Relaxed structures from a DFT study of an O vacancy holding one H in amorphous In-Ga-Sn oxide (In:Ga:Sn = 4:1:1)

They can include metastable forms and reference structures, such as a clean host or a free molecule. Learned potentials proposed many of the starting structures, and made any amorphous part.

A periodic cell (Ga10HIn40O94Sn10, charge +1), relaxed in r2SCAN:
155
Lattice="12.4992 0 0 0 12.4992 0 0 0 12.4992" pbc="T T T"
O 0.117 0.575 0.036
O 7.424 4.872 0.033
In 5.959 10.094 0.004
Sn 3.759 0.202 0.322
In 0.703 5.128 0.368
O 12.258 7.206 0.412
O 7.768 10.818 0.591
In 3.9 6.721 0.659
O 2.787 11.02 0.799
In 10.236 7.83 0.864
O 4.814 4.829 1.136
O 10.299 11.311 1.081
In 7.171 1.378 1.191
O 2.386 8.306 1.242
In 12.284 10.935 1.198
O 1.463 3.39 1.383
O 5.455 0.053 1.486
O 11.131 2.122 1.675
In 3.75 3.127 1.691
O 7.01 7.085 1.69
Sn 0.606 1.495 1.795
In 10.421 4.19 1.761
O 8.587 3.108 1.929
O 9.578 6.098 1.854
O 2.731 1.166 1.97
In 6.993 4.576 2.039
O 5.321 9.779 2.177
In 0.82 7.514 2.349
Sn 8.766 10.872 2.333
O 9.182 8.808 2.435
O 11.925 9.145 2.414
O 5.886 2.8 2.526
In 3.182 9.833 2.489
O 8.289 0.357 2.595
O 12.196 5.065 2.574
O 2.067 5.798 2.71
O 0.445 12.129 2.702
O 4.418 7.172 2.803
Ga 5.947 8.156 2.799
Ga 8.509 7.035 3.143
Ga 1.275 4.062 3.259
In 9.508 1.84 3.386
In 5.569 11.709 3.464
O 3.165 3.527 3.705
O 3.418 11.607 3.678
O 0.809 2.198 3.754
O 7.725 5.372 3.893
O 7.371 10.723 3.869
In 3.662 5.651 4.038
O 10.136 10.863 3.955
In 2.781 1.222 4.164
Sn 10.913 8.901 4.225
O 2.317 9.123 4.217
O 10.468 3.733 4.251
O 9.962 7.109 4.339
O 7.032 7.87 4.251
O 0.059 7.456 4.353
In 11.526 5.661 4.539
O 5.152 0.945 4.616
In 12.051 11.841 4.553
O 10.856 0.969 4.695
In 5.99 2.868 4.678
O 8.064 2.515 4.908
O 5.347 4.902 5.026
O 0.69 4.37 5.189
Ga 6.456 6.398 5.268
In 8.951 4.58 5.509
O 12.233 9.971 5.542
In 2.724 10.765 5.53
In 8.613 10.932 5.549
In 11.834 2.597 5.575
O 1.346 12.405 5.551
In 1.521 7.925 5.754
O 4.918 11.017 5.782
O 2.681 6.13 5.94
O 9.747 9.19 5.957
O 3.203 1.621 6.237
H 7.93 0.013 6.285
O 5.189 7.406 6.335
O 10.761 5.342 6.45
O 7.861 6.256 6.497
Sn 4.831 0.431 6.664
Ga 1.655 4.478 6.779
In 8.302 1.838 6.934
O 5.989 2.114 6.882
O 2.839 9.173 6.934
O 10.46 1.9 7.141
In 5.186 9.382 7.056
O 7.337 9.906 7.079
Ga 1.753 0.771 7.224
O 0.861 2.551 7.235
In 8.408 8.102 7.153
O 8.188 3.823 7.259
Ga 4.147 6.121 7.314
O 0.279 7.854 7.461
In 11.317 9.685 7.555
O 3.161 11.967 7.646
O 10.017 11.462 7.663
O 3.206 4.412 7.766
O 5.644 5.171 7.937
In 11.312 6.337 8.19
O 0.587 4.966 8.331
O 5.804 12.139 8.316
O 0.421 0.086 8.417
In 4.984 3.229 8.425
Sn 7.565 5.275 8.461
O 10.006 8.234 8.5
In 7.779 11.455 8.528
Sn 10.899 0.603 8.614
In 1.925 8.798 8.768
O 3.529 6.995 8.901
O 8.504 0.983 8.963
Ga 0.344 3.184 8.98
O 7.237 7.338 8.982
O 9.428 5.537 9.096
O 4.945 9.68 9.085
O 4.056 1.443 9.215
O 12.432 9.742 9.361
Sn 4.103 11.761 9.538
O 6.913 3.656 9.698
O 11.54 2.213 9.755
In 2.562 5.317 9.911
O 2.504 10.525 9.97
In 5.329 7.886 10.109
O 8.326 10.44 10.151
O 1.602 3.347 10.302
O 4.133 3.904 10.276
O 11.631 6.576 10.272
In 8.762 8.373 10.278
In 0.685 11.771 10.458
O 11.027 12.214 10.463
Sn 8.002 2.143 10.596
Ga 3.075 2.234 10.631
O 1.631 7.921 10.64
O 2.518 0.393 11.025
In 10.084 5.205 11.03
Sn 12.195 8.377 10.985
O 9.507 3.23 11.14
O 4.942 11.64 11.404
O 5.458 6.283 11.456
O 6.981 8.474 11.523
In 5.652 4.132 11.646
O 10.395 9.123 11.629
In 9.437 11.288 11.677
O 9.023 6.861 11.76
O 8.89 0.834 11.937
In 10.934 1.797 11.893
O 6.51 2.159 11.897
In 2.534 9.461 11.874
O 2.461 5.665 11.998
O 4.418 8.64 12.019
O 0.471 10.12 11.954
O 3.927 2.173 12.321
Ga 7.18 6.733 12.338
O 11.433 4.265 12.354

A periodic cell (Ga10HIn40O94Sn10, charge +1), relaxed in HSE06:
155
Lattice="12.4992 0 0 0 12.4992 0 0 0 12.4992" pbc="T T T"
O 0.091 0.604 0.061
O 7.403 4.866 0.064
Sn 3.742 0.199 0.326
In 0.699 5.16 0.408
O 12.251 7.239 0.44
In 3.891 6.714 0.644
O 7.736 10.867 0.56
In 10.212 7.814 0.833
O 2.804 11.014 0.815
O 10.284 11.277 1.043
O 4.779 4.814 1.12
In 7.131 1.407 1.237
In 12.261 10.945 1.201
O 2.385 8.313 1.253
O 1.447 3.402 1.394
O 5.426 0.083 1.501
O 11.124 2.157 1.678
In 3.724 3.127 1.692
In 10.405 4.205 1.733
O 6.979 7.058 1.686
Sn 0.583 1.516 1.803
O 9.556 6.099 1.832
O 2.705 1.174 1.973
O 8.585 3.13 1.962
In 6.996 4.593 2.065
O 5.301 9.763 2.165
O 9.114 8.815 2.323
Sn 8.753 10.871 2.288
In 0.816 7.552 2.367
O 5.888 2.826 2.547
O 11.947 9.188 2.464
In 3.177 9.829 2.499
O 8.323 0.37 2.552
O 12.165 5.048 2.594
O 2.025 5.813 2.735
O 0.407 12.149 2.696
O 4.404 7.144 2.789
Ga 5.923 8.138 2.782
Ga 8.506 7.068 3.116
Ga 1.255 4.068 3.272
In 9.505 1.855 3.392
In 5.545 11.708 3.443
O 3.144 3.535 3.695
O 3.414 11.607 3.687
O 0.807 2.197 3.76
O 7.348 10.741 3.81
O 7.751 5.397 3.901
O 10.102 10.834 3.936
In 3.653 5.634 4.027
In 2.756 1.203 4.153
O 7.01 7.871 4.232
O 2.331 9.123 4.239
O 10.467 3.735 4.314
O 9.992 7.171 4.261
Sn 10.951 8.927 4.26
O 0.077 7.467 4.378
In 11.518 5.681 4.534
In 12.033 11.847 4.545
O 5.202 0.92 4.628
O 10.861 0.977 4.678
In 6.001 2.852 4.695
O 8.063 2.498 4.926
O 5.36 4.899 4.984
O 0.672 4.372 5.202
Ga 6.454 6.401 5.262
In 8.951 4.6 5.518
In 2.73 10.757 5.54
In 8.549 10.87 5.495
O 1.34 12.375 5.55
In 11.841 2.586 5.57
O 12.2 10.007 5.56
In 1.551 7.9 5.771
O 4.907 10.989 5.788
O 2.698 6.111 5.942
O 9.737 9.194 5.968
O 3.214 1.574 6.2
H 7.985 12.466 6.29
O 10.713 5.474 6.426
O 5.187 7.394 6.352
O 7.845 6.266 6.502
Sn 4.848 0.406 6.649
Ga 1.653 4.471 6.785
In 8.334 1.845 6.943
O 5.982 2.093 6.896
O 2.828 9.171 6.952
O 10.485 1.875 7.146
In 5.19 9.367 7.063
O 7.338 9.88 7.077
Ga 1.764 0.752 7.209
O 0.875 2.531 7.219
In 8.419 8.089 7.169
O 8.197 3.826 7.251
Ga 4.159 6.097 7.33
O 0.289 7.87 7.46
In 11.301 9.695 7.573
O 3.187 11.971 7.647
O 10.043 11.467 7.722
O 3.206 4.395 7.776
O 5.656 5.132 7.928
In 11.325 6.355 8.189
O 0.551 4.938 8.303
O 5.826 12.097 8.287
O 0.449 0.098 8.43
In 5.005 3.199 8.444
Sn 7.571 5.266 8.462
O 9.999 8.243 8.508
In 7.826 11.46 8.499
Sn 10.937 0.595 8.624
In 1.906 8.828 8.777
O 3.545 6.954 8.925
O 8.486 1.001 8.958
Ga 0.36 3.167 8.965
O 7.239 7.313 8.995
O 9.438 5.529 9.08
O 4.933 9.654 9.083
O 4.092 1.399 9.259
O 12.437 9.744 9.36
Sn 4.146 11.733 9.52
O 6.938 3.654 9.705
O 11.554 2.21 9.753
In 2.616 5.276 9.926
O 2.518 10.553 9.977
In 5.326 7.87 10.117
O 8.33 10.438 10.132
O 1.646 3.332 10.256
O 4.169 3.869 10.289
O 11.632 6.612 10.263
In 8.751 8.375 10.279
In 0.705 11.782 10.468
O 11.063 12.203 10.458
Ga 3.091 2.204 10.647
Sn 8.034 2.158 10.601
O 1.63 7.971 10.647
In 10.107 5.221 11.004
Sn 12.2 8.4 10.988
O 2.483 0.413 11.09
O 9.528 3.25 11.151
O 4.918 11.623 11.407
O 5.457 6.273 11.458
O 6.972 8.468 11.523
O 10.395 9.105 11.611
In 9.434 11.297 11.646
In 5.663 4.116 11.671
O 9.004 6.845 11.735
O 8.949 0.84 11.879
In 10.937 1.795 11.887
O 6.561 2.162 11.916
In 2.537 9.478 11.883
O 2.433 5.681 11.99
O 4.409 8.63 12.015
O 0.473 10.142 11.966
O 3.947 2.161 12.339
Ga 7.172 6.72 12.336
O 11.438 4.326 12.358
In 5.954 10.082 12.49

A periodic cell (Ga10HIn40O94Sn10, net moment 1 μB), relaxed in r2SCAN:
155
Lattice="12.4992 0 0 0 12.4992 0 0 0 12.4992" pbc="T T T"
In 5.944 10.035 0.068
O 12.261 7.124 0.243
Sn 3.852 0.193 0.263
O 7.748 10.922 0.509
O 2.883 10.981 0.702
In 10.269 7.87 0.795
O 10.347 11.254 0.949
O 4.922 4.806 0.995
In 3.797 6.643 1.022
O 1.55 3.369 1.217
In 12.298 10.833 1.207
In 7.237 1.397 1.409
O 2.365 8.329 1.365
O 5.492 0.095 1.514
O 11.268 2.138 1.567
In 3.888 3.087 1.639
O 6.921 7.03 1.573
Sn 0.73 1.451 1.686
O 9.533 6.13 1.72
O 8.672 3.106 1.828
In 10.515 4.31 1.757
O 2.819 1.129 1.867
In 7.094 4.606 1.946
O 5.239 9.739 2.149
In 0.75 7.254 2.189
O 9.05 8.796 2.232
Sn 8.832 10.865 2.222
O 11.887 8.981 2.257
O 12.362 5.189 2.466
O 2.314 5.747 2.533
In 3.101 9.991 2.518
O 5.99 2.854 2.606
O 8.475 0.341 2.684
O 0.479 12.082 2.676
Ga 6.001 8.161 2.771
O 4.548 7.088 2.988
Ga 1.359 4.055 3.119
Ga 8.591 7.044 3.097
In 9.783 1.933 3.236
O 0.852 2.235 3.545
In 5.568 11.746 3.471
O 3.24 3.462 3.61
O 7.304 10.604 3.634
O 3.458 11.787 3.748
O 10.233 10.757 3.81
O 10.429 3.954 3.911
O 7.77 5.353 3.859
In 3.676 5.537 4.14
In 2.631 1.294 4.174
O 10.116 7.119 4.176
O 7.148 7.867 4.184
Sn 11.057 8.881 4.176
O 0.183 7.436 4.26
O 2.416 9.339 4.294
In 11.679 5.574 4.547
In 12.128 11.912 4.614
O 10.887 1.005 4.719
O 5.626 0.889 4.757
In 6.257 2.88 4.757
O 8.334 2.38 4.936
O 1.056 4.646 5.027
O 5.431 4.851 5.098
Ga 6.57 6.353 5.181
In 8.45 10.691 5.334
O 12.336 9.953 5.448
In 9.085 4.434 5.474
O 1.365 0.027 5.636
In 2.719 10.922 5.641
In 1.585 8.019 5.66
O 2.935 6.46 5.839
O 4.963 11.06 5.822
O 9.79 9.17 5.9
In 9.357 0.702 6.022
O 3.305 1.667 6.139
O 5.419 7.442 6.346
O 10.757 5.372 6.382
O 7.947 6.279 6.446
Sn 4.881 0.479 6.627
Ga 1.436 4.347 6.781
H 7.644 0.293 6.98
O 5.826 2.274 6.977
O 2.913 9.241 6.967
In 5.157 9.361 6.987
O 7.31 9.969 7.041
O 7.933 3.905 7.088
In 8.416 8.142 7.109
Ga 4.172 6.304 7.249
O 10.645 11.695 7.323
O 0.943 2.634 7.439
O 0.311 7.896 7.371
Ga 1.952 1.019 7.472
In 11.386 9.705 7.471
O 3.183 11.981 7.647
O 9.91 1.837 7.674
O 3.009 4.736 7.75
In 7.731 2.117 7.988
O 5.533 5.246 8.025
In 11.236 6.355 8.13
In 4.578 3.379 8.241
O 0.437 5.034 8.285
Sn 7.474 5.377 8.379
O 10.07 8.246 8.414
O 0.637 0.116 8.59
O 5.536 0.059 8.55
Sn 11.164 0.629 8.671
In 1.866 8.775 8.703
O 3.243 1.851 8.848
In 7.181 11.312 8.776
O 3.671 7.228 8.87
O 7.281 7.476 8.865
O 9.326 5.523 9.043
O 5.277 9.918 9.046
Ga 0.385 3.353 9.091
O 12.454 9.729 9.352
O 8.019 0.71 9.516
O 6.97 3.457 9.622
Sn 3.981 11.683 9.577
O 11.78 2.182 9.864
In 2.688 5.606 9.948
O 8.571 10.44 9.908
O 2.57 10.328 10.021
In 5.426 7.98 10.068
O 4.097 3.966 10.239
O 11.529 6.535 10.208
In 8.834 8.389 10.204
O 1.608 7.759 10.521
In 0.727 11.706 10.549
O 11.037 12.236 10.482
Ga 2.942 2.387 10.613
O 1.508 3.696 10.554
O 2.682 0.326 10.88
Sn 7.964 2.098 10.945
O 9.591 3.125 10.879
Sn 12.183 8.3 10.927
In 9.954 5.157 10.996
O 5.864 6.201 11.003
O 5.019 11.592 11.386
In 5.707 4.18 11.526
O 7.026 8.572 11.468
O 10.432 9.137 11.552
In 9.392 11.352 11.586
O 9.038 6.9 11.676
In 10.991 1.802 11.894
In 2.556 9.248 11.916
O 2.576 5.795 12.035
O 4.454 8.441 12.03
O 0.542 10.015 11.956
O 8.985 0.884 12.213
O 3.885 2.166 12.209
O 6.452 2.235 12.16
Ga 7.226 6.732 12.229
O 11.373 4.25 12.293
O 0.243 0.504 12.448
O 7.551 4.839 12.424
In 0.79 4.906 12.474

A periodic cell (Ga10HIn40O94Sn10, net moment 1 μB), relaxed in HSE06:
155
Lattice="12.4992 0 0 0 12.4992 0 0 0 12.4992" pbc="T T T"
In 5.95 10.022 0.064
O 12.23 7.19 0.246
Sn 3.852 0.179 0.272
O 7.738 10.928 0.506
O 2.896 10.973 0.726
In 10.241 7.858 0.773
O 10.338 11.245 0.938
O 4.873 4.789 1.003
In 3.769 6.63 1.022
O 1.559 3.363 1.232
In 12.269 10.794 1.226
In 7.239 1.416 1.397
O 2.352 8.325 1.37
O 5.487 0.131 1.523
O 11.271 2.162 1.558
O 6.92 7.014 1.581
Sn 0.724 1.456 1.677
In 3.882 3.065 1.655
In 10.523 4.319 1.749
O 9.529 6.126 1.713
O 8.678 3.111 1.837
O 2.806 1.119 1.869
In 7.106 4.604 1.975
O 5.25 9.73 2.142
In 0.73 7.251 2.183
O 9.021 8.798 2.18
Sn 8.822 10.865 2.209
O 11.895 8.989 2.293
O 12.362 5.193 2.479
O 2.305 5.75 2.538
In 3.127 9.965 2.528
O 8.487 0.351 2.639
O 6 2.862 2.617
O 0.44 12.092 2.642
Ga 5.994 8.144 2.759
O 4.534 7.088 2.971
Ga 1.358 4.055 3.132
Ga 8.591 7.058 3.082
In 9.782 1.937 3.229
O 0.86 2.225 3.535
In 5.575 11.773 3.462
O 3.234 3.46 3.613
O 7.304 10.64 3.633
O 10.202 10.728 3.799
O 3.482 11.777 3.75
O 10.43 3.956 3.905
O 7.79 5.365 3.865
In 3.689 5.53 4.125
O 10.128 7.145 4.139
In 2.614 1.27 4.173
O 7.137 7.863 4.172
Sn 11.068 8.886 4.191
O 0.193 7.44 4.269
O 2.411 9.352 4.306
In 11.678 5.584 4.537
In 12.138 11.909 4.591
O 10.87 0.969 4.691
O 5.662 0.873 4.791
In 6.273 2.863 4.763
O 8.342 2.37 4.942
O 1.039 4.64 5.036
O 5.45 4.848 5.066
Ga 6.576 6.359 5.187
In 8.451 10.663 5.32
O 12.303 9.973 5.446
In 9.091 4.44 5.457
O 1.372 12.496 5.612
In 1.606 8.004 5.66
In 2.736 10.916 5.651
O 2.954 6.446 5.826
O 9.781 9.158 5.909
O 4.947 11.055 5.857
In 9.37 0.685 6.018
O 3.313 1.622 6.125
O 10.734 5.419 6.352
O 5.415 7.452 6.357
O 7.937 6.3 6.458
Sn 4.886 0.466 6.644
Ga 1.423 4.341 6.787
H 7.655 0.252 7
O 5.827 2.256 7.002
O 2.902 9.232 6.981
In 5.154 9.36 7.01
O 7.312 9.966 7.043
O 7.929 3.919 7.057
In 8.41 8.146 7.133
Ga 4.176 6.308 7.253
O 0.967 2.622 7.441
O 0.314 7.906 7.358
O 10.641 11.688 7.352
Ga 1.978 1.016 7.497
In 11.376 9.704 7.475
O 9.908 1.812 7.664
O 3.183 11.977 7.671
O 2.997 4.741 7.765
In 7.747 2.146 7.973
O 5.542 5.236 8.01
In 11.235 6.364 8.112
In 4.577 3.387 8.229
O 0.39 5 8.26
Sn 7.488 5.372 8.371
O 10.054 8.258 8.422
O 5.533 0.013 8.553
O 0.637 0.147 8.615
Sn 11.165 0.626 8.677
In 1.847 8.781 8.713
In 7.229 11.356 8.734
O 3.261 1.863 8.834
O 3.67 7.202 8.887
O 7.285 7.449 8.89
O 9.348 5.498 9.014
Ga 0.39 3.335 9.085
O 5.258 9.885 9.056
O 12.446 9.726 9.346
O 8.006 0.764 9.504
O 7.03 3.499 9.613
Sn 3.997 11.637 9.588
O 11.73 2.208 9.844
O 8.524 10.452 9.936
In 2.752 5.573 9.952
O 2.556 10.333 10.029
In 5.42 7.971 10.089
O 4.131 3.934 10.242
O 11.537 6.574 10.179
In 8.818 8.4 10.214
O 1.536 3.671 10.534
O 1.599 7.804 10.541
O 11.039 12.235 10.476
Ga 2.969 2.354 10.609
In 0.733 11.727 10.558
O 2.711 0.319 10.869
Sn 7.989 2.139 10.935
Sn 12.179 8.325 10.931
O 9.6 3.177 10.983
In 10.017 5.192 10.957
O 5.817 6.202 11.043
O 5.004 11.567 11.406
O 7.019 8.554 11.48
O 10.416 9.13 11.539
In 5.699 4.181 11.562
In 9.386 11.364 11.585
O 9.021 6.878 11.653
In 10.992 1.799 11.893
In 2.545 9.26 11.927
O 2.559 5.806 12.012
O 4.439 8.454 12.033
O 0.533 10.058 11.96
O 6.475 2.238 12.139
O 8.998 0.891 12.171
O 3.886 2.143 12.225
Ga 7.215 6.716 12.237
O 11.406 4.317 12.299
O 0.257 0.584 12.411
O 7.504 4.837 12.464
In 0.833 4.851 12.456

A periodic cell (Ga10HIn40O94Sn10, charge -1), relaxed in r2SCAN:
155
Lattice="12.4992 0 0 0 12.4992 0 0 0 12.4992" pbc="T T T"
In 5.969 9.916 0.134
O 12.239 7.062 0.291
Sn 3.728 0.177 0.413
O 7.795 10.667 0.616
In 10.254 7.81 0.82
O 2.611 11.026 0.827
In 3.742 6.642 0.904
O 4.927 4.856 0.98
O 10.327 11.253 0.999
In 7.236 1.338 1.11
O 1.304 3.377 1.23
In 12.318 10.866 1.223
O 2.329 8.296 1.313
O 5.448 0.124 1.53
O 11.095 2.054 1.586
O 6.989 7.104 1.609
Sn 0.558 1.458 1.732
In 3.919 3.122 1.685
In 10.505 4.187 1.835
O 8.643 3.109 1.883
O 9.591 6.089 1.861
O 2.689 1.213 1.951
In 7.087 4.588 1.972
In 0.706 7.266 2.201
O 5.256 9.73 2.214
O 11.897 9.009 2.29
Sn 8.819 10.86 2.333
O 8.351 0.35 2.517
O 5.938 2.876 2.524
O 9.22 8.769 2.456
In 3.091 9.876 2.509
O 12.237 5.153 2.607
O 2.206 5.758 2.573
O 0.38 12.137 2.728
Ga 5.958 8.12 2.81
O 4.481 7.081 2.906
Ga 1.297 4.075 3.058
Ga 8.566 7.024 3.168
In 9.543 1.817 3.347
In 5.598 11.68 3.464
O 3.156 3.524 3.613
O 3.409 11.678 3.613
O 0.782 2.27 3.67
O 7.743 5.358 3.866
O 7.427 10.745 3.858
O 10.247 10.887 3.86
In 2.655 1.193 4.143
In 3.604 5.622 4.125
O 10.519 3.768 4.2
O 7.082 7.845 4.23
Sn 10.895 8.919 4.154
O 0.125 7.415 4.259
O 2.495 9.146 4.296
O 9.991 7.111 4.405
O 5.276 0.955 4.545
In 11.574 5.671 4.616
O 10.911 1.047 4.671
In 6.039 2.898 4.692
In 12.027 11.844 4.71
O 8.11 2.521 4.843
O 5.339 4.907 5.032
O 0.758 4.403 5.2
Ga 6.481 6.367 5.233
O 12.33 9.834 5.414
In 8.975 4.5 5.506
In 2.696 10.854 5.514
In 11.961 2.621 5.566
In 8.665 11.28 5.626
O 1.346 12.43 5.587
In 1.475 8.04 5.702
O 4.834 11.001 5.674
O 2.677 6.244 5.944
O 9.714 9.343 5.892
O 3.235 1.552 6.143
O 5.231 7.458 6.276
Sn 4.949 0.479 6.522
O 10.757 5.282 6.491
O 7.891 6.205 6.463
In 8.568 1.587 6.776
O 5.819 2.297 6.838
Ga 1.597 4.6 6.85
In 8.374 8.175 7.001
O 2.865 9.291 6.978
In 5.158 9.431 6.985
O 7.271 9.975 7.048
O 10.669 1.992 7.167
O 8.238 3.654 7.237
H 6.406 12.29 7.209
O 0.972 2.694 7.319
Ga 4.167 6.266 7.295
O 10.818 11.605 7.267
O 0.317 7.851 7.441
In 11.383 9.621 7.48
Ga 2.12 1.076 7.632
O 3.126 4.712 7.893
O 5.617 5.223 7.894
O 3.573 12.104 7.862
In 11.216 6.285 8.251
O 10.041 8.149 8.334
In 4.823 3.322 8.382
O 0.521 5.053 8.366
Sn 7.536 5.163 8.364
O 0.731 0.222 8.621
Sn 11.148 0.602 8.564
In 1.887 8.84 8.748
In 7.276 11.369 8.732
O 8.578 0.741 8.806
O 7.271 7.434 8.811
O 3.246 1.983 8.898
O 3.703 7.23 8.887
Ga 0.354 3.306 9.05
O 5.296 9.991 9.067
O 9.274 5.529 9.22
O 12.457 9.716 9.369
O 6.775 3.499 9.579
O 5.992 0.288 9.665
O 11.638 2.214 9.789
Sn 4.187 11.732 9.783
O 8.596 10.352 9.876
In 2.677 5.581 9.967
In 5.471 7.959 10.015
O 2.593 10.433 10.032
In 8.842 8.268 10.135
O 4.082 3.979 10.337
O 11.564 6.542 10.275
Sn 7.692 1.753 10.374
O 11.052 12.226 10.442
In 0.741 11.746 10.548
O 1.438 3.621 10.562
O 1.67 7.81 10.564
Ga 2.949 2.412 10.701
O 9.276 2.894 10.873
O 2.732 0.385 10.962
Sn 12.215 8.296 10.953
O 5.836 6.202 11.065
In 9.535 4.911 11.193
O 7.019 8.55 11.423
In 5.776 4.154 11.522
O 10.418 9.083 11.577
In 9.432 11.145 11.601
O 9.023 6.893 11.74
O 4.766 11.319 11.699
In 10.778 1.669 11.789
O 8.674 0.613 11.865
O 6.483 2.208 11.926
In 2.591 9.359 11.913
O 2.447 5.709 12.044
O 0.51 10.017 11.954
O 4.429 8.377 12.066
O 3.861 2.165 12.332
O 11.171 4.175 12.294
In 0.596 4.874 12.328
Ga 7.192 6.779 12.255
O 0.161 0.514 12.456
O 7.601 4.877 12.458

A periodic cell (Ga10HIn40O94Sn10, charge -1), relaxed in HSE06:
155
Lattice="12.4992 0 0 0 12.4992 0 0 0 12.4992" pbc="T T T"
In 5.907 9.863 0.146
O 12.237 7.087 0.287
Sn 3.658 0.172 0.434
In 7.227 0.658 0.725
O 7.554 10.972 0.656
In 10.243 7.818 0.799
O 2.623 10.989 0.841
O 4.885 4.811 0.932
In 3.707 6.587 0.947
O 10.249 11.115 0.9
O 1.193 3.38 1.177
In 12.238 10.813 1.237
O 2.314 8.284 1.351
O 11.067 2.063 1.504
O 5.329 0.207 1.598
O 6.918 6.998 1.628
Sn 0.496 1.459 1.689
In 4.028 3.062 1.753
In 10.546 4.24 1.836
O 9.598 6.13 1.85
O 2.601 1.209 1.938
O 8.745 3.266 1.986
In 7.128 4.559 2.021
In 0.682 7.25 2.205
O 9.006 8.781 2.239
O 5.243 9.693 2.223
O 11.817 8.963 2.299
Sn 8.779 10.826 2.297
O 8.4 0.344 2.384
In 3.099 9.862 2.53
O 12.237 5.184 2.642
O 2.201 5.75 2.566
O 5.872 3.08 2.747
O 0.274 12.143 2.671
Ga 5.923 8.071 2.807
O 4.447 7.042 2.931
Ga 1.289 4.066 2.971
Ga 8.547 7.061 3.132
In 9.445 1.842 3.296
In 5.574 11.711 3.489
O 0.724 2.285 3.628
O 3.086 3.502 3.591
O 3.417 11.688 3.611
O 7.409 10.799 3.838
O 10.224 10.811 3.8
O 7.753 5.409 3.92
In 2.547 1.161 4.122
In 3.594 5.562 4.134
O 7.06 7.868 4.216
Sn 10.956 8.927 4.215
O 10.546 3.813 4.273
O 10.011 7.189 4.31
O 0.157 7.425 4.282
O 2.479 9.177 4.317
O 5.402 0.938 4.614
O 10.835 1.066 4.606
In 11.584 5.697 4.65
In 11.938 11.859 4.685
In 6.052 2.925 4.811
O 8.126 2.526 4.881
O 5.314 4.955 5.13
Ga 6.482 6.402 5.246
O 0.731 4.396 5.258
O 12.322 9.864 5.408
O 1.285 12.402 5.447
In 11.959 2.621 5.481
In 8.971 4.531 5.511
In 2.672 10.878 5.514
In 8.61 11.26 5.607
In 1.522 8.026 5.721
O 4.792 11.007 5.714
O 9.717 9.359 5.925
O 2.696 6.23 5.95
O 3.209 1.423 6.11
O 5.237 7.495 6.318
Sn 4.967 0.474 6.539
O 10.667 5.46 6.479
O 7.87 6.241 6.5
In 8.7 1.558 6.728
O 5.711 2.34 6.872
Ga 1.59 4.593 6.885
In 8.381 8.197 7.045
O 2.85 9.328 6.998
In 5.137 9.451 7.02
O 10.772 1.98 7.14
O 7.256 9.983 7.056
O 8.258 3.649 7.234
O 10.951 11.622 7.233
H 6.453 12.333 7.183
Ga 4.186 6.274 7.3
O 1.048 2.683 7.364
O 0.342 7.886 7.435
In 11.402 9.622 7.492
Ga 2.21 1.124 7.707
O 3.635 12.139 7.936
O 3.113 4.756 7.952
O 5.627 5.25 7.963
O 0.443 5.026 8.325
In 11.208 6.303 8.269
In 4.834 3.365 8.438
Sn 7.554 5.159 8.353
O 10.053 8.167 8.356
Sn 11.321 0.595 8.506
O 0.842 0.206 8.63
O 8.544 0.751 8.733
In 7.294 11.376 8.721
O 7.286 7.463 8.841
In 1.896 8.874 8.765
O 3.736 7.241 8.909
O 3.301 2.016 8.959
Ga 0.387 3.316 9.053
O 5.292 9.966 9.101
O 9.258 5.534 9.247
O 12.477 9.707 9.377
O 6.797 3.506 9.594
O 6.022 0.239 9.685
O 11.692 2.185 9.774
Sn 4.229 11.711 9.827
O 8.582 10.314 9.854
In 2.796 5.606 10.012
In 5.502 7.94 10.038
In 8.834 8.237 10.145
O 2.612 10.444 10.088
Sn 7.738 1.774 10.289
O 11.608 6.544 10.269
O 11.152 12.182 10.336
O 4.124 3.979 10.4
O 1.469 3.642 10.557
O 1.683 7.845 10.568
In 0.801 11.752 10.582
Ga 2.974 2.432 10.756
O 9.311 2.887 10.834
Sn 12.233 8.29 10.942
O 2.739 0.401 10.999
O 5.872 6.173 11.061
In 9.485 4.895 11.215
In 9.619 11.124 11.419
O 7.025 8.548 11.498
O 10.425 9.046 11.516
In 5.825 4.097 11.573
O 8.783 0.535 11.675
O 9.002 6.877 11.743
O 4.794 11.366 11.748
In 10.811 1.714 11.76
O 6.59 2.109 11.91
In 2.565 9.319 11.946
O 2.411 5.753 12.035
O 0.49 10.018 11.977
O 4.406 8.347 12.079
O 11.154 4.224 12.277
In 0.577 4.889 12.251
Ga 7.182 6.745 12.283
O 0.127 0.523 12.408
O 3.888 2.153 12.384
O 7.606 4.84 12.483
